Calculated properties

Calculations on an O atom (bonded to 1 In, 1 Ga and 1 Zn; 2.82 Å from the defect) at an O vacancy holding one H (charge -1; as H on metal; the missing O was bonded to 2 Ga and 1 Zn; nearest metals Zn at 1.5 Å, Ga at 1.7 Å, Ga at 2.1 Å, In at 3.3 Å and In at 3.8 Å) in amorphous InGaZnO4 of low density (5.24 g/cm³) with HSE06 on r²SCAN geometries (remark: such values missed their lab check; a learned potential made the glass; metals trap two of the electrons, and in HSE06 such forms are almost never as stable as charge +1) yield a ¹⁷O quadrupole coupling C_Q (eQV_zz/h) of 5.89 MHz.